Compound & Symmetry & Method & Result \\
\hline
Ag6Au2Al & Immm & PET-OMAD-S (machine-learned potential) & shear modulus (Hill average) 37.20 GPa; Young's modulus (Hill average) 101.3 GPa; highest zone-centre vibration of the computed cell 204.1 cm⁻¹; energy of mixing from Ag8Al and Au8Al in the I4/mmm structure -22.92 meV/atom; Poisson's ratio (Hill average) 0.362; longitudinal speed of sound in a polycrystal 3.793 km/s \\
Zn3CdHg2S6 & P1, No. 1 & HSE06 & shear modulus (Hill average) 24.99 GPa; Young's modulus (Hill average) 66.60 GPa; energy of mixing from Cd2HgS3 and Zn2HgS3 in the Cmc21 structure 4.567 meV/atom; Poisson's ratio (Hill average) 0.332; longitudinal speed of sound in a polycrystal 4.253 km/s; transverse speed of sound in a polycrystal 2.131 km/s \\